First-principles data

r²SCAN run on YFe4Ni8 in I4/mmm finished: ρλ figure of merit along the worst transport axis = 13.3 ×10⁻¹⁶ Ω m², current spin polarisation P = 59 %
r²SCAN run on Ca-Y-Mg compound CaY₂Mg₅ in I4/mmm finished: ρλ figure of merit along the worst transport axis = 22.6 ×10⁻¹⁶ Ω m²
r²SCAN+rVV10 run on Mg-Ga-Bi compound MgGaBi in Pnma finished: ρλ figure of merit along the worst transport axis = 69.2 ×10⁻¹⁶ Ω m²
r²SCAN run on Nb-Pd-Pt compound Nb₁₄PdPt in Cmmm finished: ρλ figure of merit along the worst transport axis = 13.9 ×10⁻¹⁶ Ω m²
r²SCAN run on La-Ir-Zn compound La₅Ir₂Zn₅ in C2/m finished: ρλ figure of merit along the worst transport axis = 23.5 ×10⁻¹⁶ Ω m²
r²SCAN run on vanadium rhodium germanide (V₂RhGe) in P2₁/m finished: ρλ figure of merit along the worst transport axis = 18.0 ×10⁻¹⁶ Ω m², current spin polarisation P = -26 %
r²SCAN run on Ti-Mn-Ir compound Ti₅MnIr₆ in Immm finished: ρλ figure of merit along the worst transport axis = 33.6 ×10⁻¹⁶ Ω m²
r²SCAN run on Zr-Cu-Sn compound Zr₆CuSn₂ in P6̄2m finished: ρλ figure of merit along the worst transport axis = 43.0 ×10⁻¹⁶ Ω m²
r²SCAN run on Ca-La-Cu-Al compound CaLa₂Cu₂Al₇ in R3̄m finished: ρλ figure of merit along the worst transport axis = 24.2 ×10⁻¹⁶ Ω m²
r²SCAN run on Ni-Rh-Ir compound Ni₄Rh₃Ir in C2/m finished: ρλ figure of merit along the worst transport axis = 6.77 ×10⁻¹⁶ Ω m², current spin polarisation P = 2 %
r²SCAN run on Sc-Zr-Rh-Au compound ScZrRhAu in P4mm finished: ρλ figure of merit along the worst transport axis = 18.7 ×10⁻¹⁶ Ω m²
r²SCAN run on TiMn3Pt12 in P4/mmm finished: ρλ figure of merit along the worst transport axis = 13.8 ×10⁻¹⁶ Ω m², current spin polarisation P = 5 %
r²SCAN run on Mg-Pd-Au-In compound Mg₃Pd₂AuIn₃ in P6̄2m finished: ρλ figure of merit along the worst transport axis = 18.5 ×10⁻¹⁶ Ω m²
r²SCAN run on rhodium iridium oxide (Rh₂IrO₆) in P4₂/mnm finished: ρλ figure of merit along the worst transport axis = 34.9 ×10⁻¹⁶ Ω m², current spin polarisation P = 23 %
r²SCAN run on Zr₄GeC₂Sb in P6̄m2 finished: ρλ figure of merit along the worst transport axis = 29.4 ×10⁻¹⁶ Ω m²
r²SCAN run on lanthanum iron iridium silicide (La₄Fe₃IrSi₄) in P4̄m2 finished: ρλ figure of merit along the worst transport axis = 35.5 ×10⁻¹⁶ Ω m²